Simulation summary

With HISS, we obtain for CrSb2Zr6 (P-62m) an electronic density of states near the Fermi level (within about 0.2 eV) of 0.388 states/eV per atom. Calculations on Ga5As2Sb3 (I-4m2) with GW (G0W0 from r2SCAN) yield a computed bandgap energy of 0.96 eV. With HSE06, we obtain for C3H6CrN2O6 (P2_1/m) (under an applied pressure of 1 GPa) a computed smallest direct gap of 2.828 eV. With r2SCAN, we obtain for Al2BaO6Zr (P2_1/c) ((001)-plane biaxial strain: -2.4%) a directionally averaged hole effective mass (harmonic mean) of 1.472 m0, an E_strain of 9.809 meV per atom and a mean in-plane normal stress in the tension-positive convention of -4.695 GPa. Calculations on NbS3Se5W3 (P3m1) ((0001)-plane biaxial strain: -1%) with r2SCAN+D3(BJ) yield a lattice parameter a of 3.259 Å, a c-axis length of 25.46 Å, a crystal density of 8.053 g cm⁻³, a nearest-neighbor distance averaged over all atoms of 2.487 Å, a shortest Se–neighbor distance in the first coordination shell of 2.521 Å and a longest Se bond length in the first coordination shell of 2.531 Å. With WC, we obtain for Cu6PtTl (P-6m2) (remark: doubtful: it includes the strain energy of another functional's geometry) a ΔHf of 0.08 eV/atom. With r2SCAN, we obtain for Te4TiZn2 (I-42m) a V/N of 31.6 Å³ per atom. Calculations on AlCu2Ta (P4/mmm) with PBEsol yield a Fermi-surface average of vF of 5.993 10⁵ m/s, a Hill shear modulus of 71.36 GPa, a VRH-averaged elastic modulus E of 187.6 GPa, an elastic constant C11 of 225.7 GPa, an elastic constant C12 of 146.0 GPa and an elastic constant C13 of 143.3 GPa.